Compound & Space group & System & Method & Volume [A^3/atom] \\
\hline
monoclinic Fe$_{3}$NiP$_{4}$ & Pm & ε_[100] = +3%, uniaxial & optB88-vdW & 12.0 \\